Computed values

[SevenNet-0 (machine-learned potential)] NbPt (Pmma), -0.8% uniaxial strain along [001]: min. optical phonon freq. at Γ (imag. as negative) = 63.44 cm⁻¹
[SevenNet-l3i5+D3(BJ) (machine-learned potential)] ZnCaBa2C4O12 (Pm) (remark: without LO-TO splitting): ω_max(Γ) = 1553 cm⁻¹
[DFT (LDA)] PtCs2SSe (Imm2): cell volume per atom = 28.2 Å³/atom
[DFT-PBEsol] Y2B3C (Imm2): formation energy from the elements = -0.55 eV per atom
[DFT-HSE06] TiV5Sn2 (P-4m2): near-Fermi-level density of states (DOS, window half-width ≈ 0.2 eV) = 0.850 states/eV per atom
[DFT-PBEsol] Cu3ZnMg4 (P4/mmm): min. optical phonon freq. at Γ (imag. as negative) = 37.88 cm⁻¹, phonon resistivity ρph perpendicular to c at T = 300 K = 5.648 micro-ohm cm, phonon resistivity ρph parallel to c at T = 300 K = 5.783 micro-ohm cm, λep = 0.331, electronic mean free path at T = 300 K = 16.87 nm
[DFT-PBEsol] wurtzite CdO (P63mc), +4.5% biaxial strain in the (10-10) plane: strain energy = 16.33 meV/atom, ⟨σ∥⟩ (tension positive) = 3.856 GPa
[DFT-PBEsol] WTi2 (C2/m): near-Fermi-level density of states (DOS, window half-width ≈ 0.2 eV) = 1.517 states/eV per atom
[DFT-PBEsol] Mg4S3Te (R3m): CBM effective mass = 0.23 m_e
[DFT (LDA)] Ni9W2Cr (P-3m1) (remark: doubtful: it includes the strain energy of another functional's geometry): excess enthalpy over a mechanical mixture of Pm-3m CrNi3 and Pm-3m WNi3 = -40.09 meV/atom
[DFT-HSE06] Rb3SeO4F (P-43m): formation energy from the elements = -1.74 eV per atom
[MACE-MPA-0 (machine-learned potential)] MoV3 (Cmcm): formation energy from the elements = -0.07 eV per atom
[PBEsol+U] ZnB2O4 (C2/c): min. optical phonon freq. at Γ (imag. as negative) = 135.8 cm⁻¹
[DFT-HSE06] PdPt3Si2 (C222): min. optical phonon freq. at Γ (imag. as negative) = 87.06 cm⁻¹
[DFT-PBEsol] ZnNbF6 (P312), +1.6% biaxial strain in the (0001) plane: cell volume per atom = 13.1 Å³/atom
[MACE-MPA-0 (machine-learned potential)] Al2In3N2As3 (R3m): min. optical phonon freq. at Γ (imag. as negative) = 33.91 cm⁻¹
[DFT-PBEsol] NiZrSi2 (P4/nmm): elastic constant C33 = 194.9 GPa, elastic constant C44 = 124.0 GPa, isotropic Poisson ratio (VRH) = 0.239, polycrystalline longitudinal sound velocity = 6.800 km/s, aggregate shear-wave velocity VS = 3.984 km/s, elastic-constant Debye temperature TD = 535.0 K
[PET-MAD-S 1.6 (machine-learned potential)] ZnCu2SiS2Se2 (Fmm2): min. optical phonon freq. at Γ (imag. as negative) = 65.28 cm⁻¹, mean κ_lat (T = 300 K) = 4.658 W/(m K), lattice thermal conductivity (κxx + κyy + κzz)/3 at 300 K with one isotope per element = 4.726 W/(m K)
[r²SCAN+rVV10] ZrHf2S4Se2 (Cm) (remark: doubtful: it includes the strain energy of another functional's geometry): formation energy from the elements = -1.77 eV per atom
[PET-OMAD-S (machine-learned potential)] Ga2Cu2CaLa (P-3m1) (remark: doubtful: it relaxed to a cell whose proportions differ from the given one's by over 8%; without LO-TO splitting): ω_max(Γ) = 184 cm⁻¹
[DFT-r2SCAN] SnW3S7Se (P3m1): near-Fermi-level density of states (DOS, window half-width ≈ 0.4 eV) = 0.048 states/eV per atom
[DFT (LDA)] ZnSiN2 (R-3m): directionally averaged hole effective mass (harmonic mean) = 0.671 m_e, Hill-averaged shear modulus GH = 145.2 GPa, VRH Young's modulus = 368.3 GPa, elastic constant C11 = 580.6 GPa, elastic constant C12 = 133.7 GPa
[DFT-HSE06] Th3P4-type Zr3N4, +0.5% biaxial strain in the (110) plane: min. optical phonon freq. at Γ (imag. as negative) = 127.9 cm⁻¹
[DFT-r2SCAN] ZnSi (R-3m) (remark: without LO-TO splitting): ω_max(Γ) = 189 cm⁻¹